| crystal | symmetry | method | result |
|---|---|---|---|
| Y2Pt2O7 | Fd-3m | DD-r²SCANH with spin-orbit coupling | energy by which the lowest direct gap exceeds the band gap with the DD-r2SCANH functional 0.23 eV |
| PdPt2S6 | P3m1, no. 156 | r²SCAN+rVV10 | average volume per atom 19.0 Å3/atom |